First-principles data

Compound, Symmetry, System, Method, Remark, Computed VBM–CBM gap [eV]
Mo7Ti, "P4/mmm, tetragonal", -2% (001) biaxial strain, BLYP, -, 0.0
AlC2KO6, "R-3, rhombohedral", -, DD-r2SCANH, -, 9.4
MoO6RbSe, "P312, trigonal", +2% strain applied along the [11-20] axis, HSE, -, 0.0
ordered RbMg0.5Cd0.5As, "P-4m2, tetragonal", -, mBJ, -, 1.6
Be3CdSe7Zn3, "R3m, rhombohedral", -, HSE, -, 2.3
Hf3S2Se2Te2, "P3m1, trigonal", -2.25% (0001) biaxial strain, rVV10, -, 0.0
FI3Rb2V, "Immm, orthorhombic", -, HSE, -, 2.9
GaGePtRu, "F-43m, cubic", -, OFR2, -, 0.0
B5P3Sb2, "R3m, rhombohedral", -, HSEsol, -, 0.7
CuPtRh2, "I4/mmm, tetragonal", with the lattice vectors of IrRh2Pt, GGA-PBEsol, -, 0.0
RbYF4, P4/mmm, -, r²SCAN, -, 6.7
AlPOSe3, P1, -, r²SCAN, -, 2.3
Sr2TeBr2, R-3m, +0.75% uniaxial strain along [0001], HSE06+D3, -, 3.7
FeO3Ti, "Amm2, orthorhombic", -, HISS, doubtful, 2.6
BaNbO6ScSr, "Cm, monoclinic", -0.5% (001) biaxial strain, GW (G0W0 from HSE06), -, 5.0
O8PbSrV2, "P-3, trigonal", with the lattice vectors of SrGeV2O8, CAM-B3LYP+SOC, -, 7.3